Computed values

- tetragonal Eu1 Li2 Te2 in I4/mmm: GGA-PBE net spin moment 1.40 Bohr magnetons per atom
- trigonal Mn1 O6 Ra2 Re1 in P-3m1: r²SCAN net spin moment 0.00 Bohr magnetons per atom
- Cs2HBr in R-3m: r²SCAN net spin moment 0.00 Bohr magnetons per atom
- cubic K2 O6 Ta1 W1 in Fm-3m: GGA-PBE net spin moment 0.00 Bohr magnetons per atom
- triclinic Al5 Cr3 O12 in P1: r²SCAN+U net spin moment 0.45 Bohr magnetons per atom
- orthorhombic Au1 Nb4 in Fmmm: r²SCAN net spin moment 0.00 Bohr magnetons per atom
- cubic Au1 Hg1 Pd2 in Fm-3m: r²SCAN net spin moment 0.00 Bohr magnetons per atom
- MnFe2Au in P4mm: r²SCAN net spin moment 0.00 Bohr magnetons per atom
- rhombohedral As2 K1 O8 Ta1 in R-3: r²SCAN net spin moment 0.00 Bohr magnetons per atom
- tetragonal Be2 Mg1 Se4 Zn1 in I-4: r²SCANh net spin moment 0.00 Bohr magnetons per atom
- orthorhombic Al4 Hf1 Ni1 in Cmcm: GGA-PBE net spin moment 0.00 Bohr magnetons per atom
- FeAl3O6 in R3: r²SCAN+U net spin moment 0.00 Bohr magnetons per atom